First-principles data

1. KSnH in Ama2, (100) surface, 9.3 Å film: sX-LDA ionization energy 3.29 eV
2. CaHfV2O8 in I-4m2: r²SCAN electron band mass 1.00 m₀
3. WMoSiGe$_3$ in Cm, monoclinic: PBEsol formation energy -0.22 eV atom⁻¹
4. ZrGe$_3$, slab model of the (001) surface, around 10 angstroms thick, outermost zirconium swapped out for hafnium: HISS computed bandgap 0.00 eV
5. Zn$_2$Cd$_2$S$_3$Se in Pmm2, orthorhombic: LDA formation energy -0.68 eV atom⁻¹
6. Co3Se4O10Cl2 in C2/m, neutral H interstitial, 38-atom cell, from the pure elements: r²SCAN formation enthalpy 0.16 eV
7. ScCo$_4$Al$_8$ in I4/mmm, tetragonal, neutral point defect $\mathrm{Sc_{Co}}$, 26-site supercell: r2SCAN+rVV10 density of electronic states g(E) within roughly 0.4 eV on either side of the Fermi level 0.510 states/eV per atom
8. ScAuZnAl in F$\bar{4}$3m, cubic: r²SCAN density of electronic states g(E) within roughly 0.2 eV on either side of the Fermi level 0.272 states/eV per atom, ⟨v$_F$⟩ 8.802 10⁵ m/s
9. Hg$_3$STe$_2$ (100) surface in Imm2, orthorhombic, film thickness 4.5 Å: HSE06 (remark: doubtful: it includes the strain energy of another functional's geometry) specific surface energy 0.08 J m-2
10. RuCo$_2$PtAl$_4$ in R$\bar{3}$m, rhombohedral: r²SCAN incompressibility 205 GPa
11. MgNi2Ga in P4/mmm: HISS+SOC computed bandgap 0.00 eV
12. V$_2$S$_3$ in R$\bar{3}$c, rhombohedral: MACE-MPA-0 (machine-learned potential) formation energy -0.89 eV atom⁻¹
13. Si$_2$N$_2$O in Cmc2$_1$, orthorhombic, point defect $\mathrm{H_{O}}$, 1 out of 12: LDA total spin moment m$_s$ of the cell 1 μ_B, maximum atom-resolved spin moment 0.174 μ_B
14. Ta$_3$VW$_4$ in P4/mmm, tetragonal: PET-OMAD-S (machine-learned potential) polycrystalline shear modulus in the Voigt-Reuss-Hill approximation 61.85 GPa, polycrystalline Young's modulus (Hill) 170.6 GPa, elastic modulus C$_{11}$ 329.3 GPa, elastic modulus C$_{12}$ 188.4 GPa, elastic modulus C$_{13}$ 186.8 GPa, elastic modulus C$_{33}$ 327.8 GPa
15. MnRhCoGe in F$\bar{4}$3m, cubic, point defect $\mathrm{Ga_{Co}}$, x_Ga = 12.5%: MS1 density of electronic states g(E) within roughly 0.4 eV on either side of the Fermi level 0.316 states/eV per atom, spin polarisation in the vicinity of the Fermi level 57.84 %, total spin moment m$_s$ of the cell 40.01 μ_B, maximum atom-resolved spin moment 3.554 μ_B
16. Zr$_3$InCN in P$\bar{3}$m1, trigonal: r2SCAN+D3(BJ)-ATM density of electronic states g(E) within roughly 0.4 eV on either side of the Fermi level 0.358 states/eV per atom